Relaxed structures from a DFT study of interstitial O near the interface of orthorhombic HfO2(100) on amorphous SiO2

They can include metastable forms and reference structures, such as a clean host or a free molecule. Learned potentials proposed many of the starting structures, and made any amorphous part.

A periodic cell (Hf50O175Si37), relaxed in r2SCAN:
262
Lattice="11.2608 0 0 0.0512 11.2991 0 0 0 25.829" pbc="T T T"
O 9.627 7.982 0.003
O 11.146 10.229 0.026
O 6.687 1.081 0.129
O 2.855 6.018 0.169
O 4.917 7.642 0.215
O 9.254 1.907 0.297
O 0.32 6.764 0.327
O 7.219 8.844 0.266
O 4.838 4.141 0.418
O 2.432 10.919 0.387
Hf 2.391 1.843 0.94
Hf 9.058 4.117 0.944
Hf 1.073 4.954 0.944
Hf 3.53 9.295 1.084
Hf 11.237 8.582 1.181
Hf 6.79 10.694 1.244
Hf 5.862 2.791 1.346
Hf 4.603 5.874 1.286
Hf 10.411 0.614 1.429
Hf 8.182 7.383 1.399
O 8.741 10.701 1.739
O 4.21 1.591 1.778
O 10.85 3.683 1.834
O 6.542 6.18 1.866
O 1.837 8.418 1.887
O 0.937 1.089 2.449
O 7.659 3.318 2.411
O 2.004 3.396 2.423
O 5.308 10.051 2.392
O 9.881 7.901 2.549
O 8.848 5.586 2.566
O 4.139 7.878 2.64
O 6.454 1.013 2.707
O 3.21 5.565 2.664
O 10.983 10.191 2.666
O 0.711 6.099 2.945
O 5.28 3.981 3.032
O 7.469 8.617 2.996
O 3.006 10.664 3.023
O 9.754 1.613 3.113
Hf 4.586 0.512 3.595
Hf 0.251 2.838 3.602
Hf 7.02 5.095 3.633
Hf 2.403 7.295 3.607
Hf 9.227 9.657 3.704
Hf 7.906 1.806 4.004
Hf 3.405 4.053 4.009
Hf 10.255 6.277 4.006
Hf 5.62 8.555 3.955
Hf 1.249 10.832 3.972
O 3.453 1.952 4.447
O 10.28 4.21 4.508
O 5.782 6.489 4.47
O 1.226 8.741 4.495
O 8.042 11.047 4.512
O 0.487 1.284 5.023
O 7.253 3.554 5.045
O 9.512 8.073 5.041
O 5.024 10.312 5.01
O 2.716 5.802 5.113
O 1.649 3.535 5.206
O 8.417 5.802 5.191
O 3.907 8.045 5.235
O 10.655 10.335 5.243
O 6.123 1.293 5.277
O 4.63 4.24 5.716
O 0.143 6.498 5.728
O 6.895 8.781 5.685
O 2.426 11.036 5.721
O 9.1 2.008 5.753
Hf 2.268 1.792 6.26
Hf 9.056 4.067 6.271
Hf 4.539 6.318 6.26
Hf 0.052 8.597 6.255
Hf 6.806 10.853 6.257
Hf 10.306 0.622 6.598
Hf 5.825 2.865 6.634
Hf 1.341 5.111 6.647
Hf 8.071 7.394 6.578
Hf 3.612 9.631 6.596
O 6.383 6.186 7.098
O 1.895 8.491 7.114
O 8.624 10.765 7.142
O 4.09 1.721 7.153
O 10.879 3.937 7.158
O 0.82 1.127 7.611
O 9.847 7.925 7.626
O 5.373 10.19 7.631
O 7.601 3.411 7.697
O 3.134 5.628 7.681
O 8.736 5.651 7.809
O 4.251 7.93 7.835
O 10.985 10.169 7.804
O 6.476 1.146 7.899
O 1.964 3.371 7.904
O 0.752 6.229 8.343
O 7.482 8.497 8.332
O 9.723 1.705 8.404
O 5.229 3.921 8.41
O 3.035 10.756 8.364
Hf 4.695 0.635 8.893
Hf 0.167 2.863 8.931
Hf 6.916 5.18 8.884
Hf 2.481 7.401 8.859
Hf 9.164 9.708 8.871
Hf 10.152 6.393 9.162
Hf 1.184 10.796 9.152
Hf 7.886 1.891 9.305
Hf 3.4 4.029 9.312
Hf 5.67 8.649 9.264
O 1.196 8.744 9.638
O 5.666 6.556 9.666
O 10.263 4.318 9.798
O 3.476 1.941 9.907
O 8.073 11.165 9.868
O 0.561 1.221 10.166
O 2.708 5.814 10.236
O 9.539 8.127 10.21
O 5.1 10.422 10.217
O 10.608 10.351 10.347
O 7.262 3.681 10.389
O 8.366 5.932 10.373
O 6.087 1.46 10.549
O 3.862 8.154 10.504
O 1.591 3.531 10.594
O 4.608 4.264 11.034
O 11.235 6.524 11
O 6.946 8.912 10.961
O 9.119 2.166 11.054
O 2.261 10.831 11.111
Hf 4.441 6.368 11.415
Hf 0.095 8.635 11.405
Hf 2.21 1.573 11.486
Hf 9.008 4.236 11.463
Hf 6.629 10.941 11.544
Hf 10.122 0.519 11.744
Hf 1.233 5.264 11.831
Hf 8.199 7.519 11.827
Hf 5.897 3.043 12.08
O 6.356 6.304 12.136
O 1.803 8.177 12.252
Hf 3.321 9.441 12.264
O 10.83 3.943 12.482
O 8.479 10.858 12.515
O 0.43 1.482 12.694
O 3.014 5.794 12.809
O 3.536 1.084 12.904
O 9.864 8.144 12.862
O 11.048 10.223 12.888
O 8.773 5.767 12.951
O 5.148 10.353 13.012
O 6.141 1.225 13.05
O 4.609 7.707 13.136
O 1.948 3.337 13.238
O 7.477 3.765 13.186
O 8.942 0.637 13.397
Si 0.347 2.907 13.437
O 7.277 8.206 13.538
O 4.603 3.442 13.593
Si 6.083 7.169 13.554
Si 4.822 0.512 13.726
O 0.808 5.824 13.768
Si 10.342 9.24 13.991
Si 7.819 5.11 14.117
O 2.711 9.854 14.129
Si 2.292 6.112 14.302
Si 3.21 3.526 14.367
O 6.471 5.946 14.594
O 0.335 8.671 14.824
O 11.052 2.737 14.892
Si 1.907 8.91 15.149
O 9.204 9.572 15.092
O 2.927 4.894 15.168
O 2.579 7.432 15.158
O 4.788 0.682 15.351
O 2.869 2.342 15.428
O 8.712 4.959 15.451
O 0.407 0.298 15.948
Si 11.049 1.764 16.183
Si 4.109 1.822 16.324
O 9.513 7.334 16.421
O 5.038 3.16 16.497
O 9.496 1.564 16.578
Si 9.215 8.926 16.591
Si 9.408 5.749 16.697
O 1.845 9.52 16.667
O 10.8 4.992 17.04
Si 0.605 10.457 17.117
O 0.572 2.602 17.327
O 7.479 3.095 17.255
O 7.79 9.134 17.394
O 10.456 9.657 17.363
Si 6.022 3.595 17.706
O 3.686 1.38 17.832
Si 8.661 2.172 17.814
Si 11.057 3.788 18.111
O 6.075 5.167 18.119
O 8.617 5.557 18.078
O 0.947 11.27 18.478
O 7.992 0.962 18.638
O 9.692 3.086 18.68
Si 7.072 8.902 18.859
O 5.554 2.756 19.006
Si 7.325 5.803 18.977
O 5.455 9.043 19.143
Si 4.251 1.85 19.3
O 0.675 4.3 19.338
O 7.31 7.373 19.277
O 1.262 6.886 19.669
Si 8.415 0.095 19.928
O 7.782 9.937 19.88
Si 0.333 10.93 19.933
O 10.047 11.278 19.975
O 4.716 0.545 20.106
O 0.518 9.348 20.082
O 3.287 2.664 20.343
O 7.464 5.056 20.397
Si 1.157 5.422 20.358
O 3.069 8.725 20.372
Si 1.538 8.219 20.554
Si 4.678 8.776 20.566
O 2.628 5.101 20.914
O 0.981 0.463 21.111
O 7.982 0.9 21.236
O 5.078 4.355 21.165
O 5.171 7.421 21.313
Si 3.568 3.9 21.394
O 0.172 5.505 21.647
Si 4.686 0.177 21.687
Si 6.574 4.618 21.668
O 5.062 9.906 21.669
O 1.089 7.915 22.087
O 3.259 0.44 22.337
O 7.216 3.266 22.25
Si 7.235 1.67 22.404
Si 1.688 0.671 22.531
O 5.744 1.065 22.527
O 6.479 5.767 22.811
Si 0.446 6.603 22.813
Si 5.441 7.014 22.862
O 3.39 3.661 22.996
O 1.394 2.147 23.128
O 4.061 6.683 23.624
O 1.232 10.891 23.642
O 10.343 6.764 23.659
O 6.149 8.215 23.718
O 8.088 1.403 23.759
O 1.594 6.182 23.854
Si 2.519 2.852 24.104
Si 2.801 6.947 24.642
O 3.312 1.736 24.943
O 2.625 8.477 25.14
Si 7.89 1.924 25.248
Si 10.128 6.433 25.246
Si 5.848 8.677 25.219
Si 1.134 11.07 25.228
O 1.872 3.58 25.465
O 10.621 4.78 25.495
O 7.397 3.424 25.604
O 5.175 10.102 25.604
O 0.574 1.24 25.75
O 8.582 5.889 25.793

A periodic cell (Hf50O175Si37, charge -1, net moment 1 μB), relaxed in r2SCAN:
262
Lattice="11.2608 0 0 0.0512 11.2991 0 0 0 25.829" pbc="T T T"
O 9.656 7.976 0.005
O 11.169 10.223 0.022
O 6.724 1.071 0.137
O 2.885 6.011 0.158
O 4.947 7.636 0.209
O 9.289 1.911 0.295
O 0.356 6.767 0.316
O 7.251 8.842 0.256
O 4.868 4.136 0.418
O 2.455 10.914 0.377
Hf 2.416 1.839 0.951
Hf 9.086 4.118 0.955
Hf 1.104 4.962 0.97
Hf 3.559 9.3 1.094
Hf 11.267 8.579 1.184
Hf 4.631 5.871 1.288
Hf 6.827 10.683 1.256
Hf 10.441 0.616 1.434
Hf 5.889 2.786 1.357
Hf 8.209 7.381 1.403
O 8.778 10.707 1.733
O 4.241 1.582 1.766
O 10.88 3.682 1.835
O 6.572 6.178 1.863
O 1.868 8.413 1.878
O 0.97 1.087 2.441
O 7.691 3.31 2.414
O 2.033 3.39 2.426
O 5.328 10.039 2.38
O 9.911 7.897 2.548
O 3.225 5.554 2.649
O 8.877 5.586 2.562
O 4.164 7.865 2.632
O 6.479 1.005 2.718
O 11.017 10.189 2.659
O 0.736 6.098 2.932
O 5.311 3.982 3.029
O 7.497 8.636 2.972
O 3.036 10.658 3.004
O 9.79 1.612 3.112
Hf 4.616 0.496 3.602
Hf 0.282 2.846 3.612
Hf 7.054 5.091 3.642
Hf 2.436 7.289 3.613
Hf 9.27 9.654 3.712
Hf 7.944 1.797 4.021
Hf 3.444 4.054 4.018
Hf 10.285 6.281 4.016
Hf 5.648 8.55 3.951
Hf 1.278 10.833 3.972
O 3.505 1.956 4.429
O 10.318 4.226 4.507
O 5.802 6.479 4.455
O 1.261 8.739 4.484
O 8.09 11.037 4.51
O 0.535 1.29 5.006
O 7.287 3.55 5.044
O 9.538 8.077 5.044
O 5.062 10.304 4.999
O 2.757 5.798 5.1
O 1.689 3.536 5.199
O 8.444 5.812 5.184
O 3.936 8.047 5.229
O 10.706 10.342 5.238
O 6.202 1.253 5.306
O 6.923 8.76 5.644
O 9.159 2.036 5.739
O 4.661 4.224 5.734
O 0.191 6.51 5.71
O 2.459 11.033 5.702
Hf 2.319 1.8 6.265
Hf 9.085 4.085 6.293
Hf 4.571 6.325 6.266
Hf 0.098 8.599 6.261
Hf 6.879 10.811 6.293
Hf 10.367 0.66 6.598
Hf 5.864 2.826 6.631
Hf 8.094 7.391 6.601
Hf 3.643 9.647 6.594
Hf 1.377 5.111 6.654
O 4.139 1.633 7.092
O 6.397 6.145 7.087
O 1.948 8.488 7.116
O 8.719 10.85 7.117
O 10.922 3.955 7.153
O 0.88 1.135 7.589
O 9.869 7.94 7.604
O 5.374 10.256 7.614
O 7.634 3.435 7.708
O 3.154 5.645 7.661
O 8.765 5.674 7.792
O 4.334 7.947 7.845
O 11.052 10.175 7.789
O 6.562 1.119 7.947
O 2.037 3.388 7.911
O 7.503 8.799 8.174
O 0.784 6.243 8.322
O 9.768 1.753 8.402
O 5.245 3.621 8.438
O 3.085 10.746 8.368
Hf 9.23 9.742 8.829
Hf 4.735 0.707 8.919
Hf 0.234 2.866 8.937
Hf 6.846 5.144 8.926
Hf 2.556 7.377 8.862
Hf 10.183 6.357 9.145
Hf 5.692 8.846 9.244
Hf 1.256 10.77 9.153
Hf 7.923 1.94 9.339
Hf 3.481 4.063 9.37
O 5.004 5.757 9.585
O 6.622 7.077 9.614
O 1.255 8.708 9.643
O 10.333 4.294 9.819
O 3.459 1.916 9.915
O 8.314 11.265 9.949
O 0.61 1.196 10.108
O 9.524 8.115 10.13
O 2.571 5.83 10.302
O 10.691 10.299 10.329
O 5.099 10.519 10.26
O 7.224 3.708 10.45
O 8.501 5.841 10.385
O 3.977 8.118 10.49
O 6.168 1.472 10.63
O 1.584 3.503 10.613
O 7.031 9.109 10.933
O 11.218 6.533 11.013
O 9.126 2.203 11.118
O 2.278 10.811 11.116
O 4.398 4.071 11.245
Hf 0.112 8.597 11.396
Hf 2.181 1.568 11.485
Hf 9.009 4.238 11.502
Hf 4.309 6.299 11.47
Hf 9.967 0.407 11.621
Hf 8.1 7.512 11.648
Hf 6.725 10.993 11.683
Hf 1.168 5.229 11.837
O 6.264 6.284 12.069
Hf 5.858 3.031 12.163
O 1.83 8.177 12.239
Hf 3.35 9.448 12.269
O 10.801 3.949 12.518
O 0.294 1.451 12.609
O 8.455 11.14 12.601
O 9.77 8.176 12.761
O 3.48 1.06 12.948
O 2.939 5.74 12.873
O 8.719 5.81 12.94
O 10.954 10.263 12.884
O 5.148 10.365 13.068
O 6.082 1.27 13.178
O 7.463 3.775 13.239
O 4.557 7.699 13.154
O 1.894 3.259 13.267
Si 0.287 2.839 13.405
O 7.229 8.224 13.408
Si 6.052 7.181 13.494
O 4.572 3.422 13.745
Si 4.763 0.512 13.78
O 0.715 5.84 13.771
Si 10.241 9.229 13.926
Si 7.799 5.15 14.111
O 2.671 9.835 14.124
Si 2.187 6.079 14.34
Si 3.136 3.492 14.419
O 6.453 5.994 14.566
O 0.252 8.666 14.755
O 10.986 2.696 14.866
Si 1.824 8.892 15.109
O 9.129 9.567 15.063
O 2.779 4.851 15.22
O 2.488 7.412 15.171
O 4.716 0.65 15.415
O 2.796 2.318 15.501
O 8.68 4.985 15.456
O 0.366 0.3 15.935
Si 11.018 1.766 16.178
Si 4.053 1.805 16.371
O 9.484 7.35 16.431
O 9.467 1.56 16.589
O 4.986 3.14 16.554
Si 9.16 8.937 16.567
O 1.754 9.493 16.638
Si 9.383 5.763 16.693
O 10.78 5.011 17.04
Si 0.547 10.457 17.099
O 0.54 2.615 17.311
O 7.45 3.084 17.273
O 10.383 9.688 17.348
O 7.735 9.139 17.375
Si 5.993 3.579 17.732
Si 8.643 2.175 17.828
O 3.657 1.365 17.892
Si 11.039 3.803 18.102
O 6.051 5.155 18.136
O 8.595 5.557 18.076
O 0.899 11.274 18.458
O 7.998 0.96 18.663
O 9.678 3.099 18.681
Si 7.052 8.902 18.852
O 5.552 2.745 19.045
Si 7.306 5.799 18.976
O 5.443 9.058 19.16
Si 4.249 1.838 19.342
O 0.667 4.308 19.327
O 7.283 7.37 19.264
O 1.274 6.886 19.667
Si 8.415 0.081 19.945
O 7.795 9.919 19.869
Si 0.334 10.93 19.931
O 10.048 11.273 20.027
O 4.734 0.538 20.145
O 0.53 9.348 20.058
O 3.288 2.65 20.387
O 7.462 5.057 20.397
Si 1.162 5.421 20.352
O 3.074 8.724 20.397
Si 1.54 8.22 20.554
Si 4.683 8.777 20.588
O 2.633 5.094 20.902
O 1.014 0.456 21.096
O 5.078 4.361 21.182
O 7.955 0.868 21.253
O 5.191 7.419 21.316
Si 3.569 3.903 21.415
O 0.183 5.506 21.644
Si 4.698 0.17 21.724
Si 6.58 4.613 21.672
O 5.073 9.898 21.698
O 1.071 7.925 22.08
O 7.22 3.254 22.24
O 3.266 0.427 22.359
Si 7.238 1.661 22.424
Si 1.695 0.671 22.532
O 5.746 1.06 22.571
O 6.502 5.763 22.813
Si 0.457 6.603 22.814
Si 5.465 7.012 22.867
O 3.386 3.679 23.014
O 1.403 2.152 23.119
O 4.084 6.677 23.619
O 1.227 10.893 23.636
O 10.357 6.754 23.66
O 6.175 8.212 23.717
O 8.113 1.41 23.764
O 1.622 6.191 23.836
Si 2.521 2.851 24.116
Si 2.826 6.948 24.641
O 3.32 1.73 24.935
O 2.656 8.477 25.128
Si 5.875 8.675 25.221
Si 1.154 11.068 25.228
Si 7.92 1.922 25.26
Si 10.155 6.427 25.253
O 1.887 3.577 25.476
O 10.65 4.781 25.505
O 7.422 3.421 25.609
O 5.203 10.1 25.6
O 0.598 1.237 25.746
O 8.606 5.884 25.791

A periodic cell (Hf50O175Si37, charge +2), relaxed in r2SCAN:
262
Lattice="11.2608 0 0 0.0512 11.2991 0 0 0 25.829" pbc="T T T"
O 9.639 7.973 -0.001
O 11.152 10.232 0.034
O 6.694 1.081 0.132
O 2.853 6.009 0.14
O 4.911 7.656 0.222
O 9.257 1.909 0.301
O 0.326 6.76 0.329
O 7.223 8.843 0.264
O 4.84 4.153 0.418
O 2.451 10.93 0.36
Hf 9.058 4.106 0.948
Hf 2.381 1.843 0.961
Hf 1.07 4.958 0.978
Hf 3.561 9.331 1.125
Hf 11.25 8.582 1.18
Hf 6.801 10.694 1.238
Hf 5.867 2.788 1.339
Hf 4.611 5.89 1.281
Hf 10.413 0.612 1.427
Hf 8.185 7.38 1.396
O 8.749 10.698 1.743
O 4.211 1.589 1.778
O 10.854 3.679 1.843
O 6.546 6.179 1.865
O 1.856 8.42 1.875
O 7.661 3.313 2.415
O 2.005 3.385 2.433
O 5.316 10.047 2.391
O 0.942 1.083 2.453
O 9.887 7.897 2.543
O 3.193 5.56 2.634
O 8.85 5.582 2.568
O 4.149 7.871 2.65
O 6.457 1.012 2.711
O 10.993 10.185 2.667
O 0.711 6.1 2.942
O 5.282 3.984 3.028
O 7.478 8.611 2.999
O 3.014 10.655 3.001
O 9.761 1.606 3.12
Hf 4.598 0.511 3.597
Hf 0.249 2.832 3.613
Hf 7.026 5.087 3.63
Hf 2.411 7.288 3.607
Hf 9.235 9.654 3.698
Hf 7.914 1.8 4.007
Hf 3.413 4.05 3.996
Hf 10.253 6.276 4.004
Hf 5.635 8.546 3.957
Hf 1.254 10.83 3.971
O 3.464 1.949 4.445
O 10.285 4.21 4.515
O 5.792 6.483 4.472
O 1.239 8.739 4.488
O 8.051 11.041 4.521
O 0.499 1.278 5.03
O 7.262 3.549 5.05
O 9.519 8.07 5.041
O 5.036 10.306 5.007
O 2.731 5.794 5.098
O 1.657 3.53 5.203
O 8.421 5.8 5.193
O 3.915 8.036 5.237
O 10.662 10.334 5.242
O 6.132 1.286 5.288
O 4.641 4.231 5.714
O 0.156 6.499 5.721
O 6.903 8.776 5.693
O 2.445 11.032 5.713
O 9.11 2.003 5.762
Hf 0.061 8.592 6.244
Hf 2.284 1.79 6.253
Hf 9.057 4.063 6.269
Hf 4.553 6.307 6.253
Hf 6.816 10.846 6.256
Hf 10.32 0.619 6.6
Hf 5.837 2.863 6.633
Hf 1.35 5.106 6.63
Hf 8.076 7.385 6.574
Hf 3.632 9.624 6.585
O 6.392 6.182 7.102
O 1.903 8.504 7.117
O 4.11 1.715 7.157
O 10.885 3.93 7.157
O 8.627 10.773 7.169
O 0.837 1.119 7.612
O 9.849 7.927 7.627
O 5.388 10.186 7.636
O 7.612 3.403 7.707
O 3.139 5.624 7.668
O 8.743 5.648 7.81
O 4.259 7.924 7.833
O 10.997 10.158 7.79
O 6.508 1.13 7.925
O 1.976 3.367 7.891
O 0.754 6.221 8.333
O 7.486 8.507 8.345
O 9.735 1.695 8.434
O 5.24 3.919 8.407
O 3.068 10.746 8.36
Hf 2.486 7.387 8.846
Hf 4.715 0.638 8.888
Hf 0.174 2.884 8.909
Hf 6.922 5.173 8.882
Hf 9.173 9.691 8.851
Hf 1.225 10.766 9.113
Hf 10.159 6.392 9.153
Hf 7.888 1.896 9.326
Hf 3.409 4.027 9.297
Hf 5.662 8.638 9.261
O 1.206 8.723 9.641
O 5.67 6.554 9.665
O 10.273 4.327 9.798
O 3.487 1.935 9.902
O 8.192 11.161 10.014
O 0.555 1.206 10.148
O 2.709 5.803 10.223
O 9.529 8.132 10.218
O 5.105 10.425 10.233
O 10.672 10.323 10.301
O 7.287 3.672 10.392
O 8.369 5.934 10.372
O 3.85 8.149 10.506
O 6.106 1.463 10.552
O 1.591 3.516 10.576
O 4.608 4.259 11.024
O 11.243 6.536 10.993
O 6.911 8.881 10.987
O 9.166 2.185 11.097
O 2.254 10.841 11.098
Hf 4.438 6.359 11.408
Hf 0.086 8.611 11.404
Hf 10.256 0.544 11.535
Hf 2.231 1.586 11.475
Hf 9.015 4.252 11.473
Hf 6.59 10.933 11.564
Hf 1.233 5.253 11.818
Hf 8.186 7.494 11.818
Hf 5.89 3.053 12.098
O 6.347 6.272 12.142
Hf 3.322 9.453 12.25
O 1.774 8.224 12.277
O 10.834 3.956 12.473
O 0.415 1.496 12.648
O 8.403 0.362 12.651
O 2.991 5.822 12.79
O 3.483 1.084 12.927
O 9.853 8.141 12.864
O 10.807 10.345 12.869
O 8.169 10.363 12.891
O 8.763 5.763 12.957
O 5.111 10.362 13.026
O 6.054 1.247 13.076
O 4.613 7.699 13.137
O 1.942 3.347 13.229
O 7.498 3.741 13.194
Si 0.346 2.914 13.425
O 4.583 3.472 13.585
Si 6.065 7.12 13.569
O 7.276 8.147 13.578
O 0.786 5.841 13.74
Si 4.759 0.512 13.762
Si 10.256 9.273 13.988
Si 7.827 5.088 14.134
O 2.7 9.89 14.105
Si 2.264 6.138 14.287
Si 3.198 3.549 14.377
O 6.461 5.901 14.601
O 0.311 8.771 14.75
O 11.03 2.716 14.862
O 2.532 7.469 15.126
Si 1.881 8.954 15.125
O 9.163 9.596 15.132
O 2.906 4.927 15.154
O 4.736 0.679 15.38
O 2.849 2.369 15.432
O 8.724 4.956 15.458
O 0.372 0.303 15.942
Si 11.029 1.774 16.181
Si 4.075 1.84 16.35
O 9.516 7.342 16.403
O 5.017 3.169 16.506
O 9.469 1.589 16.554
Si 9.197 8.921 16.63
O 1.819 9.535 16.647
Si 9.407 5.759 16.708
O 10.801 5.008 17.047
Si 0.587 10.471 17.121
O 0.562 2.614 17.307
O 7.458 3.106 17.261
O 7.777 9.121 17.42
O 10.446 9.66 17.373
Si 6.003 3.605 17.719
Si 8.645 2.184 17.811
O 3.645 1.403 17.853
Si 11.054 3.795 18.109
O 6.062 5.177 18.129
O 8.602 5.583 18.078
O 0.937 11.284 18.474
O 7.993 0.959 18.624
O 9.686 3.094 18.669
Si 7.062 8.906 18.892
O 5.532 2.763 19.015
Si 7.312 5.811 18.988
O 5.446 9.063 19.155
Si 4.226 1.865 19.319
O 0.687 4.292 19.329
O 7.293 7.377 19.312
O 1.237 6.896 19.65
Si 8.414 0.108 19.928
O 7.784 9.948 19.895
Si 0.329 10.942 19.933
O 9.997 0.005 19.983
O 4.688 0.558 20.125
O 0.502 9.36 20.078
Si 1.153 5.431 20.338
O 3.265 2.683 20.361
O 7.461 5.043 20.397
O 3.051 8.728 20.364
Si 1.521 8.225 20.538
Si 4.658 8.789 20.567
O 2.628 5.136 20.902
O 1.001 0.465 21.106
O 7.977 0.933 21.222
O 5.072 4.363 21.187
O 5.161 7.432 21.307
Si 3.555 3.929 21.391
O 0.162 5.5 21.625
Si 4.682 0.187 21.703
Si 6.575 4.621 21.675
O 5.029 9.911 21.684
O 1.078 7.914 22.076
O 7.207 3.276 22.282
O 3.268 0.474 22.383
Si 7.236 1.678 22.405
Si 1.688 0.667 22.531
O 5.752 1.058 22.541
O 6.486 5.783 22.81
Si 0.433 6.598 22.785
Si 5.451 7.027 22.846
O 3.348 3.701 22.997
O 1.381 2.13 23.163
O 4.065 6.697 23.613
O 10.339 6.752 23.649
O 1.231 10.879 23.639
O 6.146 8.226 23.717
O 8.099 1.401 23.758
O 1.583 6.172 23.831
Si 2.502 2.875 24.097
Si 2.793 6.929 24.602
O 3.349 1.799 24.962
Si 7.896 1.923 25.242
Si 10.134 6.423 25.229
O 2.601 8.446 25.159
Si 5.847 8.68 25.216
Si 1.133 11.07 25.22
O 1.857 3.581 25.478
O 10.631 4.775 25.508
O 7.397 3.421 25.613
O 5.173 10.104 25.614
O 0.584 1.24 25.754
O 8.594 5.881 25.795
